Simulation summary

Crystal; Symmetry; Functional; Result
La2YGa4; Immm; DFT (r2SCAN); "nearest neighbours (Ga–Ga) 2.41 Å; nearest neighbours (La–Ga) 3.18 Å; nearest neighbours (Y–Ga) 3.26 Å"
YMg3Pt2; C2/m, No. 12; DFT (r2SCAN); "nearest neighbours (Mg–Pt) 2.64 Å; nearest neighbours (Y–Pt) 2.91 Å"
HfSn; P213, No. 198; DFT (r2SCAN); nearest neighbours (Hf–Sn) 2.93 Å
Zr3Ru4Sb; R-3m, No. 166; DFT (r2SCAN); "nearest neighbours (Zr–Ru) 2.77 Å; nearest neighbours (Ru–Sb) 2.82 Å"
Mg4Ni5Sn6; R3m, No. 160; DFT (r2SCAN); "nearest neighbours (Ni–Sn) 2.57 Å; nearest neighbours (Mg–Ni) 2.59 Å"
Na4Ca2TiP4; Cc, No. 9; DFT (r2SCAN); "nearest neighbours (Ti–P) 2.35 Å; nearest neighbours (Na–P) 2.80 Å; nearest neighbours (Ca–P) 2.91 Å"
C6H21BN3P; Cc, No. 9; r2SCAN+rVV10; "nearest neighbours (C–H) 1.09 Å; nearest neighbours (H–B) 1.21 Å; nearest neighbours (C–N) 1.45 Å; nearest neighbours (P–N) 1.65 Å"
Sc2SeS; P63/mmc; DFT (r2SCAN); "nearest neighbours (Sc–S) 2.56 Å; nearest neighbours (Sc–Se) 2.78 Å"
VCr2PtN; P4/mmm; DFT (r2SCAN); "nearest neighbours (Cr–N) 1.96 Å; nearest neighbours (V–N) 1.96 Å; nearest neighbours (V–Pt) 2.77 Å"
Mg8GaAl2; Immm, No. 71; DFT (r2SCAN); "nearest neighbours (Mg–Ga) 2.72 Å; nearest neighbours (Mg–Al) 2.92 Å; nearest neighbours (Mg–Mg) 2.97 Å"
CsAuCl2; R-3m, No. 166; r2SCAN+rVV10; "nearest neighbours (Au–Cl) 2.27 Å; nearest neighbours (Cs–Cl) 3.45 Å"
Mg4PdAg2In; R-3m; DFT (r2SCAN); "nearest neighbours (Mg–Pd) 2.71 Å; nearest neighbours (Mg–Ag) 2.77 Å; nearest neighbours (Mg–In) 2.94 Å"
Ni8RhTe8; Fm-3m, No. 225; DFT (r2SCAN); "nearest neighbours (Ni–Te) 2.47 Å; nearest neighbours (Rh–Te) 2.68 Å"
Mn2CrTaO6; R3, No. 146; r2SCAN+U; "nearest neighbours (Ta–O) 1.95 Å; nearest neighbours (Cr–O) 1.98 Å; nearest neighbours (Mn–O) 2.08 Å"
K4InPu3O12; P-1, No. 2; r2SCAN+U; "nearest neighbours (Pu–O) 1.98 Å; nearest neighbours (In–O) 2.12 Å; nearest neighbours (K–O) 2.91 Å"
PrNi4B; P6/mmm, No. 191; DFT (r2SCAN); "nearest neighbours (Ni–B) 2.04 Å; nearest neighbours (Ni–Ni) 2.50 Å; nearest neighbours (Pr–Ni) 2.90 Å"
RbBa2V2F11; I4/mmm; r2SCAN+U; "nearest neighbours (V–F) 1.92 Å; nearest neighbours (Ba–F) 2.79 Å; nearest neighbours (Rb–F) 3.05 Å"
FeRuSb4; P2/m, No. 10; DFT (r2SCAN); "nearest neighbours (Fe–Sb) 2.58 Å; nearest neighbours (Ru–Sb) 2.65 Å"
Cd(XeF2)(BF4)2; P21/c, No. 14; r2SCAN+rVV10; "nearest neighbours (B–F) 1.36 Å; nearest neighbours (Xe–F) 1.97 Å; nearest neighbours (Cd–F) 2.26 Å"
Li6Sr3Nb2O11; Pmma; DFT (r2SCAN); "nearest neighbours (Li–O) 1.80 Å; nearest neighbours (Nb–O) 1.85 Å; nearest neighbours (Sr–O) 2.47 Å"
KTa5O13; Pbcm, No. 57; DFT (r2SCAN); "nearest neighbours (Ta–O) 1.87 Å; nearest neighbours (K–O) 2.70 Å"
K3Cr(CN)6; P21/c, No. 14; DFT (r2SCAN); "nearest neighbours (C–N) 1.16 Å; nearest neighbours (Cr–C) 2.05 Å; nearest neighbours (K–N) 2.78 Å"
LiScGe2O6; P21/c; DFT (r2SCAN); "nearest neighbours (Ge–O) 1.72 Å; nearest neighbours (Sc–O) 1.99 Å; nearest neighbours (Li–O) 2.02 Å"
Rb2Te2O7; Pbam, No. 55; DFT (r2SCAN); "nearest neighbours (Te–O) 1.82 Å; nearest neighbours (Rb–O) 2.90 Å"
Ti3Ni3N; Fd-3m, No. 227; DFT (r2SCAN); "nearest neighbours (Ti–N) 2.07 Å; nearest neighbours (Ni–Ni) 2.37 Å"
C18H18N2O6; P-1, No. 2; r2SCAN+rVV10; "nearest neighbours (H–O) 1.07 Å; nearest neighbours (C–H) 1.08 Å; nearest neighbours (C–O) 1.22 Å; nearest neighbours (C–C) 1.33 Å; nearest neighbours (C–N) 1.33 Å"
Zr3Pd3In2Al; Amm2, No. 38; DFT (r2SCAN); "nearest neighbours (Pd–Al) 2.52 Å; nearest neighbours (Pd–In) 2.72 Å; nearest neighbours (Zr–Pd) 2.79 Å"
NbC2H6SeCl5; Cmc21, No. 36; r2SCAN+rVV10; "nearest neighbours (C–H) 1.09 Å; nearest neighbours (C–Se) 1.95 Å; nearest neighbours (Nb–Cl) 2.31 Å"
Ti2GeSi3; C2221, No. 20; DFT (r2SCAN); "nearest neighbours (Si–Si) 2.51 Å; nearest neighbours (Ti–Si) 2.56 Å; nearest neighbours (Ti–Ge) 2.57 Å"
Li4PdNp3S8; C2/m, No. 12; DFT (r2SCAN); "nearest neighbours (Li–S) 2.43 Å; nearest neighbours (Pd–S) 2.44 Å; nearest neighbours (Np–S) 2.72 Å"
tantalum(V) bromide (TaBr5); C2/m, No. 12; r2SCAN+rVV10; nearest neighbours (Ta–Br) 2.42 Å
Zr2BCl2; R-3m, No. 166; r2SCAN+rVV10; "nearest neighbours (Zr–B) 2.40 Å; nearest neighbours (Zr–Cl) 2.66 Å"